Computed values

formula, system, method, remark, ¹⁷O quadrupolar coupling constant C_Q [MHz], asymmetry parameter of the nuclear quadrupole interaction
amorphous InGaZnO4 (cooled at 270 K/ps), "O atom (bonded to 1 In and 3 Zn; 2.85 Å from the defect) at interstitial H (charge +1; as a hydroxyl; nearest metals Ga at 2.4 Å, Zn at 2.4 Å, Zn at 2.6 Å, Zn at 2.9 Å and Zn at 3.2 Å)", DFT (r2SCAN), such values missed their lab check; a learned potential made the glass, 1.13, 0.44